A surface Ru atom (bonded to 9 Ru, and to F of the adsorbate; 1.2 Å below the adsorbate-free surface's top heavy atom; one of 3 alike) beside reacted SF6 (split into F3S (with no bond to the surface) and 3 × F (on Ru)) on (2×2)-O/Ru(0001) (0.25 ML, hcp hollow) (surface coverage 0.99 nm⁻²) was studied in r2SCAN ΔSCF on r2SCAN+rVV10 geometries (remark: its lab check passed, but had no case like this; other products may be lower), where its Ru 3d5/2 XPS peak position on a Fermi-referenced binding-energy scale calibrated with one measured line equals 280.05 eV, its ruthenium 3d5/2 core-electron binding energy shift (ΔCEBE) from the same level in the substrate equals 0.05 eV, its Ru 3d5/2 initial-state shift vs. the substrate line equals 0.07 eV and its Ru 3d5/2 final-state shift vs. the substrate line equals -0.02 eV.